Calculated properties

TeBr4 [I-43m] | r²SCAN+D4 | energy of formation -0.41 eV/atom; vs observed: TeBr4 (C2/c): formation enthalpy = -0.4044 eV/atom (298 K)
PbMn19O20 [I-4] | r²SCAN+U | energy of formation -1.91 eV/atom
CsBeF<sub>3</sub> [Pnma, #62] | r²SCAN0 | energy of formation -3.46 eV/atom
Cs<sub>2</sub>TiVCl<sub>6</sub> [P-3m1, #164] | r²SCAN+U | energy of formation -2.01 eV/atom
Li<sub>4</sub>IrO<sub>4</sub> [P2/m, #10] | DFT-r2SCAN | energy of formation -1.61 eV/atom
ZrPt<sub>4</sub> [P4/m, #83] | DFT-PBE | energy of formation -0.83 eV/atom
Ba<sub>2</sub>ScReO<sub>6</sub> [Fm-3m, #225] | DFT-r2SCAN | energy of formation -2.95 eV/atom
AgMn<sub>2</sub>FeSe<sub>4</sub> [P-42m, #111] | DFT-r2SCAN | energy of formation -0.57 eV/atom
Bi<sub>2</sub>O<sub>3</sub> [R-3c, #167] | r²SCAN+rVV10 | energy of formation -1.31 eV/atom; vs observed: Bi2O3 (P21/c): formation enthalpy = -577 kJ/mol, or -1.196 eV/atom (298 K)
CsSc(SH)<sub>4</sub> [I-4, #82] | r²SCAN+rVV10 | energy of formation -0.85 eV/atom
Na<sub>2</sub>MgF<sub>4</sub> [I4/mmm, #139] | r²SCAN+rVV10 | energy of formation -3.32 eV/atom
Ti3Se4 [P63/m] | DFT-r2SCAN | energy of formation -1.37 eV/atom